Q: What does r2SCAN give for YScAl₆ (P-6m2)?
A: The small-sphere absorption in water over the 400–700 nm range is 9.9 μm²/μm³ and the small-sphere absorption in water over the 700–1350 nm range is 4.2 μm²/μm³.

Task: estimate the r2SCAN result for BaZnGa2 (R-3m).
Answer: small-sphere absorption in water over the 400–700 nm range 13 μm²/μm³ and small-sphere absorption in water over the 700–1350 nm range 6.8 μm²/μm³

Q: What does r2SCAN+rVV10 give for Bi2In2Se5 (P-3m1)?
A: The small-sphere absorption in water over the 400–700 nm range is 9.4 μm²/μm³ and the small-sphere absorption in water over the 700–1350 nm range is 3.1 μm²/μm³.

Q: What does r2SCAN give for V2GaN (P63/mmc)?
A: The small-sphere absorption in water over the 400–700 nm range is 12 μm²/μm³ and the small-sphere absorption in water over the 700–1350 nm range is 4.7 μm²/μm³.

Task: estimate the r2SCAN result for La₂Au₄GaGe₃ (P-4m2).
Answer: small-sphere absorption in water over the 400–700 nm range 16 μm²/μm³ and small-sphere absorption in water over the 700–1350 nm range 7.0 μm²/μm³

Q: What does r2SCAN give for MgPd₄Au₃ (I4/mmm)?
A: The small-sphere absorption in water over the 400–700 nm range is 20 μm²/μm³ and the small-sphere absorption in water over the 700–1350 nm range is 5.0 μm²/μm³.

Q: What does r2SCAN give for Zr6ZnGa (P4/mmm)?
A: The small-sphere absorption in water over the 400–700 nm range is 15 μm²/μm³ and the small-sphere absorption in water over the 700–1350 nm range is 3.8 μm²/μm³.

Task: estimate the r2SCAN result for Ca₃La₃Au₄ (Amm2).
Answer: small-sphere absorption in water over the 400–700 nm range 41 μm²/μm³ and small-sphere absorption in water over the 700–1350 nm range 5.8 μm²/μm³